First-principles data

1. FrCuCoS2 (I-4m2): DFT (r2SCAN) shortest Co–S distance 2.35 angstrom, shortest Cu–S distance 2.35 angstrom, shortest Fr–S distance 3.66 angstrom
2. HfAuGa (F-43m): DFT (r2SCAN) shortest Au–Ga distance 2.70 angstrom, shortest Hf–Au distance 2.70 angstrom
3. CaRh2Sb2 (P4/nmm): DFT (r2SCAN) shortest Rh–Sb distance 2.58 angstrom, shortest Ca–Sb distance 3.40 angstrom
4. Er2CoAl3 (P63/mmc): DFT (r2SCAN) shortest Co–Al distance 2.64 angstrom, shortest Er–Al distance 3.09 angstrom